DFT results

dissociative ionization of gaseous SiOFBr into SiOBr + F⁺ + 2 e⁻ by electron impact / PBE0-D3(BJ)//ωB97X-D3(BJ) (remark: not checked against measurements) / reaction threshold energy from thermochemistry at 0 K: 23.27 eV
amorphous Ga-Zn mixed oxide with a molar Ga-to-Zn ratio of 1:1, O atom (of a hydroxyl; neighbours Zn at 2.05 Å (which has 4 O), Zn at 2.05 Å (4 O), Ga at 2.19 Å (5 O); H at 0.977 Å; 0.98 Å from the defect) at interstitial H (charge +1; as a hydroxyl; nearest metals Zn at 2.4 Å, Zn at 2.4 Å, Zn at 2.5 Å, Ga at 2.6 Å and Ga at 2.7 Å) / HSE06 on r2SCAN geometries (remark: such values missed their lab check; a learned potential made the glass; includes a lasting rearrangement of the glass) / NQCC C_Q for ¹⁷O: -5.32 MHz / electric-field-gradient (EFG) asymmetry η: 0.49
amorphous In-Ga-Zn oxide (In:Ga:Zn = 2:1:2), Ga atom (neighbours O at 1.85, 1.91, 1.94 and 1.96 Å; H at 1.69 Å; nearest metal Ga at 2.85 Å; 1.69 Å from the defect) at interstitial H (charge -1; as H on metal; nearest metals Ga at 1.7 Å, In at 1.9 Å, In at 3.0 Å, Ga at 3.0 Å and In at 3.2 Å) / LAK ΔSCF on r2SCAN geometries (remark: not checked against measurements; a learned potential made the glass; usually not the lowest form at this charge; without the cell's charged background, about 0.2 eV higher per unit of positive charge) / core-electron binding energy shift ΔCEBE of Ga 2p from the Ga mean in the defect-free film: -0.34 eV
Si(110) slab with H atoms on the remaining surface sites, gain peak (mostly the Sb-H stretch of SbH2 bonded to Si) in the infrared difference spectrum (after less before, reacting groups only, field normal to the surface, 20 cm-1 line width) of the step SbH3(g) → SbH2* + H* (at two bonded surface atoms (bare Si and bare Si)), A_cell = 1.3 nm² / r2SCAN+rVV10 (remark: not checked against measurements; this method's intensities are noisy on Si and Ge, and weak ones by twofold or more; the product may have lower forms) / IR intensity gained per cell (single-line equivalent at equal height): 26 km/mol